First-principles data

Task: estimate the DFT (r2SCAN) result for an O atom (bonded to 3 Ga; 3.73 Å from the defect) at interstitial H (charge -1; as a hydroxyl; nearest metals Ga at 2.4 Å, Ga at 2.5 Å, Ga at 2.5 Å, Ga at 2.7 Å and Ga at 2.8 Å) in a-In-Ga-O (cation ratio In:Ga = 1:5) (remark: such values missed their lab check; a learned potential made the glass; metals trap two of the electrons, and in HSE06 such forms are almost never as stable as charge +1).
Answer: ¹⁷O QCC (C_Q) 6.10 MHz and η_Q 0.30

Task: estimate the PBEsol ΔSCF on r²SCAN+rVV10 geometries result for a surface O atom (bonded to 2 Zr, and to Ta of the adsorbate; 0.6 Å below the adsorbate-free surface's top heavy atom; one of 2 alike) beside the adsorbed product of the step O-H* + Ta(NtBu)(NEt2)3 → O-Ta(NtBu)(NEt2)2* + HNEt2 on surface-hydroxylated m-ZrO₂(001) (7.5 OH_br/nm²) (coverage 0.93 per nm²) (remark: its lab check passed, but had no case like this; the product may have lower forms).
Answer: binding energy E_b of the oxygen 1s level with respect to the vacuum level of the surface without adsorbates (calibrated to one measured line) 534.77 eV and O 1s BE shift from the substrate signal -0.36 eV

Q: What does RPBE give for a zirconium-vacancy complex in body-centered cubic Ta (in the lowest form on its migration path) (remark: the same calculation in PBEsol missed its lab check)?
A: The minimum principal component of the elastic dipole tensor (positive = expansive) is -8.4 eV, the intermediate principal elastic dipole component (sign convention: positive = expansive) is -3.3 eV and the largest eigenvalue of the defect force-dipole tensor (positive when the defect expands the lattice) is -3.3 eV.

Task: estimate the rev-vdW-DF2//r²SCAN+rVV10 result for the reaction SiH2Cl* → SiH2* + Cl* (decomposition of an adsorbed fragment; the group's Cl moves to a surface Si atom that is three or more bonds from its site, and its Si atom bonds to a surface Si atom that is two bonds from its site) at the two atoms of one dimer (Si-SiH2Cl and Si-Cl) on otherwise clean 2×1-reconstructed Si(001) with one C atom at the closest like top site that shares no bond with the site (2.36 nm² cell) (remark: r2SCAN+rVV10 missed its lab check on barriers; a state with two lone dangling bonds may have a lower, spin-polarized form; the reference surface relaxed to a lower form).
Answer: reverse barrier 0.78 eV

Q: What does DFT (r2SCAN) give for an O atom (bonded to 3 In and 1 Zn; 2.73 Å from the defect) at an O vacancy with one H 3.8 Å away (charge -1; as H on metal; the missing O was bonded to 3 In and 1 Zn; the metals nearest to the vacant site are Zn at 1.8 Å, In at 1.8 Å, In at 2.2 Å, Zn at 2.9 Å and In at 3.2 Å) in a-In-Zn-O (cation ratio In:Zn = 2:1) (remark: such values missed their lab check; a learned potential made the glass; it may ionize in a larger cell; metals trap two of the electrons, and in HSE06 such forms are almost never as stable as charge +1)?
A: The ¹⁷O QCC (C_Q) is -2.24 MHz and the η_Q is 0.32.

Q: What does r²SCAN+rVV10 give for a 5-atom indium cluster supported on bare β-Si₃N₄(0001) (lowest flat-lying form) (remark: the surface is metastable, as it has a lower form)?
A: The shortest In-In internuclear distance in the cluster is 2.92 Å, the d_min to surface N is 2.22 Å, the cluster net charge from Bader analysis is 2.80 e, the net Hirshfeld spin moment of the cluster is 0.5 μB and the cluster/support interaction energy with the isolated cluster kept at its adsorbed geometry (positive for attraction) is 11.89 eV.

Q: What does r²SCAN + transition-state theory give for H interstitial in amorphous InGaZnO₄ (cooling rate 270 K/ps) (168-atom sample no. 7) (remark: a learned potential made the glass; the activation energy is too high, to judge by measurements)?
A: The lg(D / cm² s⁻¹) at 100 °C for q = +1 is -16.1, the lg(D / cm² s⁻¹) at 200 °C for q = +1 is -13.1, the lg(D / cm² s⁻¹) at 300 °C for q = +1 is -11.1 and the lg(D / cm² s⁻¹) at 400 °C for q = +1 is -9.7.

Task: estimate the DFT (r2SCAN) result for a Si dangling bond (backed by two Si and one Ge) with added NH2 near the interface of SiO2 on Si0.5Ge0.5(001) strained to Si (0.8 Å into the Si0.5Ge0.5 from interface 2) (remark: one site in one model; the site was built around H, so may be tight; a lower structure may be missing; its depth differs with its charge; not checked against measurements).
Answer: NH₂ binding energy (positive = bound) vs. the free radical, charge state 0 before and after 3.49 eV, binding energy of NH₂ (positive for bound) referenced to the free NH₂ radical, E_F at the valence-band maximum of Si₀.₅Ge₀.₅ 3.49 eV, NH₂ binding energy vs. the free radical, positive when bound, E_F at Si₀.₅Ge₀.₅ mid-gap 3.48 eV and NH₂ removal energy to a free NH₂ radical with E_F at the Si₀.₅Ge₀.₅ conduction-band minimum 3.27 eV